First-principles data

amorphous InGaZnO4, O atom (bonded to 3 In; to 3 In and 1 Zn without the defect; 3.64 Å from the defect) at an O vacancy (charge +2; the missing O was bonded to 2 In and 1 Zn; nearest metals In at 2.0 Å, In at 2.1 Å, Zn at 2.8 Å, Zn at 3.5 Å and Ga at 3.6 Å)
functional: r2SCAN
remark: not checked against measurements; a learned potential made the glass; includes a lasting rearrangement of the glass; without the cell's charged background, about 0.2 eV higher per unit of positive charge; with the core hole its sign may differ
initial-state O 1s core-level binding energy shift relative to the O average in the defect-free film: -0.34 eV
initial-state ΔBE(O 1s) vs. the same atom without the defect: -0.12 eV